Q: What does DFT-PBEsol give for ordered Rb0.8Li0.2I in Immm, no. 71?
A: The volume per atom is 43.8 Å³ per atom.